First-principles data

When SrAuZn$_2$In (space group I4mm, no. 107) is calculated with r2SCAN meta-GGA, the formation energy is -0.43 eV per atom.
We ran r2SCAN meta-GGA on Nb$_4$AuGaC$_2$ (space group P-6m2, no. 187) and found that its formation energy is -0.55 eV per atom.
When Sr$_2$Ti$_4$O$_9$F$_2$ (space group C2/m, no. 12) is calculated with r2SCAN meta-GGA, the formation energy is -3.52 eV per atom.
When Ca$_4$RhSn$_8$ (space group Pmm2, no. 25) is calculated with r2SCAN meta-GGA, the formation energy is -0.49 eV per atom.
When Fr$_2$TlBr$_3$ (space group C2/m, no. 12) is calculated with r2SCAN+rVV10, the formation energy is -1.59 eV per atom.
We ran r2SCAN meta-GGA on Sc3Mg4Au4 (space group Immm) and found that its formation energy is -0.61 eV per atom.
When K$_2$Ag$_2$SnTe$_4$ (space group Fmm2, no. 42) is calculated with r2SCAN+rVV10, the formation energy is -0.59 eV per atom.
When W$_2$Rh$_3$Ir$_3$ (space group Amm2, no. 38) is calculated with r2SCAN meta-GGA, the formation energy is -0.34 eV per atom.
When Ca$_3$Rh$_2$Pt$_2$Ge$_4$ (space group Immm, no. 71) is calculated with r2SCAN meta-GGA, the formation energy is -0.93 eV per atom.
We ran r2SCAN meta-GGA on Sr3CuGe2 (space group Pnma) and found that its formation energy is -0.52 eV per atom.
We ran r2SCAN meta-GGA on Pd$_2$GaAs (space group P2$_1$/c, no. 14) and found that its formation energy is -0.49 eV per atom.
We ran r2SCAN meta-GGA on Ba$_2$Au$_3$Sn$_4$Sb (space group P-4m2, no. 115) and found that its formation energy is -0.57 eV per atom.